Simulation summary

Within mTASK, tetragonal Ti3V3C5N [P4/mmm, tetragonal] is found to have a calculated bandgap energy of 0.00 eV.

orthorhombic NiCN2 [Cmcm, orthorhombic] was studied in DFT-PBEsol, where its maximum local spin moment equals 1.038 Bohr magnetons.

Within DFT-HSE06, tetragonal scandium manganese gold carbide (Sc2MnAuC) [P4/mmm, tetragonal] (at 2 GPa) (remark: not the ground state) is found to have a V/N of 16.2 Å3/atom.

tetragonal BiSO [I4/mmm, tetragonal] was studied in DFT-r2SCAN, where its V/N equals 18.9 Å3/atom.

Within DFT (LDA), tetragonal manganese cobalt gold nitride (MnCo2AuN) [P4/mmm, tetragonal] is found to have a D(E) averaged from about 0.2 eV below to about 0.2 eV above E_F of 1.055 states/eV per atom, a spin polarisation in the vicinity of the Fermi level of -24.71 % and a maximum local spin moment of 2.257 Bohr magnetons.

Zn3Al [C2/m] was studied in DFT (LDA), where its D(E) averaged from about 0.2 eV below to about 0.2 eV above E_F equals 0.275 states/eV per atom and its mean Fermi speed equals 13.55 10⁵ m/s.

Within SevenNet-l3i5 (machine-learned potential), Rh2IrSb [I4/mmm] (remark: doubtful: it relaxed to a cell whose proportions differ from the given one's by over 8%) is found to have a second-order elastic constant C11 of 189.7 GPa, a second-order elastic constant C12 of 202.0 GPa, a second-order elastic constant C13 of 169.7 GPa, a second-order elastic constant C33 of 198.3 GPa and a second-order elastic constant C44 of 14.96 GPa.

cubic potassium sodium arsenide (KNa2As) [Fm-3m, cubic] was studied in DFT-PBEsol, where its V/N equals 24.6 Å3/atom.

orthorhombic Pb4CGe3 [Amm2, orthorhombic] was studied in DFT-r2SCAN, where its crystallographic density D_x equals 7.052 g cm⁻³, its mean nearest-neighbour distance equals 2.474 Å, its lattice parameter a equals 3.237 Å, its lattice constant b equals 9.475 Å, its unit cell dimension c equals 16.25 Å and its mean distance between the Pb site and its first-shell neighbors equals 2.956 Å.

rhombohedral AlSnSbTe4 [R3m, rhombohedral] (on the lattice of ScSnSbTe4) was studied in DFT-HSE06, where its calculated bandgap energy equals 0.15 eV.

Within DFT-r2SCAN, monoclinic Ag2H6P2IBr [Pm, monoclinic] is found to have a V/N of 18.6 Å3/atom.

Within rVV10, rhombohedral cobalt rhodium selenide (CoRh3Se8) [R-3m, rhombohedral] is found to have an E_f of -0.27 eV/atom.